At the r2SCAN meta-GGA level, TiNbO4(OH) (space group #62) (window: 700 1400) shows a Raman efficiency of the most intense line between 700 and 1400 cm⁻¹ of 448.8 10⁻⁹ per cm and steradian, a total Raman dS/dΩ (non-LO modes, 700–1400 cm⁻¹) of 903.1 10⁻⁹ per cm and steradian, a peak area of the strongest Raman mode in the 700–1400 cm⁻¹ region normalized to the area of the entire spectrum of 14 % and an ω_max(Γ) without LO-TO splitting of 3077 cm^-1.